First-principles data

compound; case; functional; result
wurtzite aluminum nitride; vacancy-S pair (V_Al–S_N), charge 0, spin 1, about Cs symmetry, nucleus: Al with 4 N at 1.87 to 1.89 Å, 1.88 Å from the atom with the most spin, mean of 2 alike; DFT-HSE06; "e²qQ/h of ²⁷Al 3.28 MHz; quadrupolar asymmetry parameter ηQ 0.47; net spin within the atom's Voronoi cell 0.002 electrons; site-projected net spin of s character (PAW sphere) -0.003 electrons; site-projected net spin of p character (PAW sphere) -0.005 electrons; d-orbital spin population in the atom's PAW sphere 0.005 electrons"
theta-alumina; Hf-Hf pair (Hf_Al–Hf_Al), charge +1, spin 1/2, on the Al site with 6 O at a mean 1.93 Å and the Al site with 6 O at a mean 1.93 Å, about Cs symmetry, nucleus: Al with 6 O at 1.84 to 2.01 Å, 3.01 Å from the atom with the most spin, mean of 2 alike; DFT-HSE06; "e²qQ/h of ²⁷Al -1.82 MHz; quadrupolar asymmetry parameter ηQ 0.62; net spin within the atom's Voronoi cell 0.002 electrons; site-projected net spin of s character (PAW sphere) 0.001 electrons"